Simulation summary

Ga5Al2P3Sb4 [R3m], +2% biaxial strain in the (0001) plane by DFT (r2SCAN) → atomic volume 26 Å³/atom
Ag2Bi2ZrO4Se2 [I4/mmm], under biaxial strain of -0.75% in the (001) plane by DFT-PBEsol → atomic volume 16 Å³/atom
Mo4S5Se2Te [P3m1] by rev-vdW-DF2 → atomic volume 19 Å³/atom
C6H4Br2O2S [Pc], under biaxial strain of +1% in the (001) plane by rVV10 → atomic volume 13 Å³/atom
Hf3Zr3PtPd [R3] by r2SCAN+rVV10 → atomic volume 20 Å³/atom
Sn2Ge3Se3Te2 [R-3m] by PET-MAD-S 1.6 (machine-learned potential) → atomic volume 26 Å³/atom
Zr2TiCo3Cu6 [Fmmm] by EAM (force field) (remark: doubtful: it relaxed to a cell whose proportions differ from the given one's by over 8%) → atomic volume 13 Å³/atom
PdPtNi6 [P-6m2], no spin by r2SCAN-L → atomic volume 12 Å³/atom
Ir2Al3 [I4/mmm] by MACE-MPA-0 (machine-learned potential) → atomic volume 14 Å³/atom
Co2Cu3In5 [P3m1], P = 12 GPa by DFT (r2SCAN) → atomic volume 16 Å³/atom
La10Ag8LiZn [I4/mmm] by DFT (r2SCAN) → atomic volume 28 Å³/atom
RhPd3 [Cmmm] by DFT (r2SCAN) → atomic volume 15 Å³/atom